{"compound": "trigonal sodium platinum carbide Na₂PtC₂", "space_group": "P3̄m1", "system": "(112̄0) facet, 6.8 Å film", "method": "r2SCAN", "VBM depth below vacuum [eV]": 3.65}
{"compound": "rhombohedral ZnGeBr₆", "space_group": "R3", "system": "sheet, 1 layer", "method": "PBE+D3(BJ)", "VBM depth below vacuum [eV]": 6.90}